Computed values

Q: What does transition-state theory on optB88-vdW//r²SCAN+rVV10 give for tricarbonyl(2,3-dimethylbutadiene)ruthenium adsorbed on a full inhibitor layer of ethanol (bound by EtOH → C2H5O* + ½ H2; 5.7 per nm²), less one molecule per cell, on bare Ru(0001) (1.57 nm² cell, gas at 10 Pa) (remark: not checked against measurements; it binds more strongly between the inhibitors; with estimated vibrations)?
A: The log10 of the fractional coverage of physisorbed or chemisorbed intact molecules in equilibrium with the gas at 250 °C, not counting reactions is -10.1.

Task: estimate the transition-state theory on rev-vdW-DF2//r²SCAN+rVV10 result for tetrakis(tert-butoxo)hafnium adsorbed on a full inhibitor layer of bis(dimethylamino)dimethylsilane (bound by SiMe2(NMe2)2 + H* → SiC4H12N* + C2H7N; 2.1 per nm²), less one molecule per cell, on amorphous SiO2 with 4.1 OH per 100 Å² of surface (surface cell area 1.45 nm², p = 10 Pa) (remark: not checked against measurements; crowded by its periodic images; one patch of a glass that a learned potential made; the reference layer relaxed to a lower form; the slab has a lower form; with estimated vibrations).
Answer: log10 of the fractional coverage of physisorbed or chemisorbed intact molecules in equilibrium with the gas at 250 °C, not counting reactions -9.2

Q: What does transition-state theory on optB88-vdW//r²SCAN+rVV10 give for MoO2Cl2 adsorbed on bare TiC(100) (1.21 nm² cell, gas at 10 Pa) (remark: not checked against measurements)?
A: The log10 of the fractional coverage of physisorbed or chemisorbed intact molecules in equilibrium with the gas at 250 °C, not counting reactions is 0.0.

Q: What does transition-state theory on rev-vdW-DF2//r²SCAN+rVV10 give for HfCl4 adsorbed on a full inhibitor layer of acetic acid (bound by AcOH + OH* → C2H3O2* + H2O; 5.4 per nm²), less one molecule per cell, on amorphous Al2O3 with 7.2 OH per 100 Å² of surface (surface cell area 1.11 nm², p = 10 Pa) (remark: not checked against measurements; one patch of a glass that a learned potential made; the reference layer relaxed to a lower form; the slab has a lower form; with estimated vibrations)?
A: The log10 of the fractional coverage of physisorbed or chemisorbed intact molecules in equilibrium with the gas at 250 °C, not counting reactions is -0.4.

Q: What does transition-state theory on rev-vdW-DF2//r²SCAN+rVV10 give for RuO4 adsorbed on a full inhibitor layer of HCOOH (bound by HCOOH → CHO2* + ½ H2; 5.6 per nm²), less one molecule per cell, on pristine (100) surface of TiN (surface cell area 1.78 nm², p = 10 Pa) (remark: not checked against measurements; with estimated vibrations)?
A: The log10 of the fractional coverage of physisorbed or chemisorbed intact molecules in equilibrium with the gas at 250 °C, not counting reactions is 0.0.

Task: estimate the transition-state theory on HSE06-D3(BJ)//r²SCAN+rVV10 result for bis(acetylacetonato)dioxomolybdenum adsorbed on a-MoO3 with 4.1 OH/nm² (Mo native oxide model) (surface cell area 1.46 nm², p = 10 Pa) (remark: not checked against measurements; one patch of a glass that a learned potential made).
Answer: log10 of the fractional coverage of physisorbed or chemisorbed intact molecules in equilibrium with the gas at 250 °C, not counting reactions -0.2

Task: estimate the transition-state theory on HSE06-D3(BJ)//r²SCAN+rVV10 result for tetrakis(dimethylamido)hafnium adsorbed on a full inhibitor layer of acetic acid (bound by AcOH + NH2* → C2H3O2* + NH3; 4.3 per nm²), less one molecule per cell, on a-Si3N4 slab terminated by NH2 (4.3 nm⁻²) and NH (4.3 nm⁻²) (surface cell area 1.16 nm², p = 10 Pa) (remark: not checked against measurements; one patch of a glass that a learned potential made; the slab has a lower form; with estimated vibrations).
Answer: log10 of the fractional coverage of physisorbed or chemisorbed intact molecules in equilibrium with the gas at 250 °C, not counting reactions -7.8

Q: What does transition-state theory on r²SCAN+rVV10 give for bis(ethylcyclopentadienyl)ruthenium adsorbed on a full inhibitor layer of acetic acid (bound by AcOH + OH* → C2H3O2* + H2O; 6.7 per nm²), less one molecule per cell, on amorphous HfO2 with 6.7 OH per 100 Å² of surface (surface cell area 1.19 nm², p = 10 Pa) (remark: not checked against measurements; one patch of a glass that a learned potential made; with estimated vibrations)?
A: The log10 of the fractional coverage of physisorbed or chemisorbed intact molecules in equilibrium with the gas at 250 °C, not counting reactions is -8.6.

Q: What does transition-state theory on rev-vdW-DF2//r²SCAN+rVV10 give for Mo(C6H6)2 adsorbed on a full inhibitor layer of (dimethylamino)trimethylsilane (bound by SiMe3(NMe2) → SiC5H14N* + ½ H2; 2.0 per nm²) on pristine Mo(110) (surface cell area 1.54 nm², p = 10 Pa) (remark: not checked against measurements; a structure isn't fully relaxed; with estimated vibrations)?
A: The log10 of the fractional coverage of physisorbed or chemisorbed intact molecules in equilibrium with the gas at 250 °C, not counting reactions is -8.0.

Task: estimate the transition-state theory on r²SCAN+rVV10 result for MoO2Cl2 adsorbed on a full inhibitor layer of acetic acid (bound by AcOH → C2H3O2* + ½ H2; 7.4 per nm²), less one molecule per cell, on pristine W(110) (surface cell area 1.48 nm², p = 10 Pa) (remark: not checked against measurements; the inhibitors move aside, over an unknown barrier; with estimated vibrations).
Answer: log10 of the fractional coverage of physisorbed or chemisorbed intact molecules in equilibrium with the gas at 400 °C, not counting reactions -2.9

Task: estimate the transition-state theory on rev-vdW-DF2//r²SCAN+rVV10 result for tetrakis(dimethylamido)hafnium adsorbed on a full inhibitor layer of butylphosphonic acid (bound by BuPO3H2 → PC4H10O3* + H*; 3.8 per nm²), less one molecule per cell, on bare C54-TiSi2(001) (1.57 nm² cell, gas at 10 Pa) (remark: not checked against measurements; the slab has a lower form; with estimated vibrations).
Answer: log10 of the fractional coverage of physisorbed or chemisorbed intact molecules in equilibrium with the gas at 250 °C, not counting reactions -9.3

Task: estimate the transition-state theory on rev-vdW-DF2//r²SCAN+rVV10 result for 2,2,6,6-tetramethyl-3,5-heptanedione (enol) adsorbed on pristine Cu(111) (surface cell area 1.48 nm², p = 10 Pa) (remark: this method missed its lab check on desorption).
Answer: log10 of the fractional coverage of physisorbed or chemisorbed intact molecules in equilibrium with the gas at 250 °C, not counting reactions -6.9

Q: What does transition-state theory on HSE06-D3(BJ)//r²SCAN+rVV10 give for 3-hexyne adsorbed on amorphous TiO2 with 4.1 OH per 100 Å² of surface (surface cell area 1.46 nm², p = 10 Pa) (remark: not checked against measurements; one patch of a glass that a learned potential made)?
A: The log10 of the fractional coverage of physisorbed or chemisorbed intact molecules in equilibrium with the gas at 250 °C, not counting reactions is -3.3.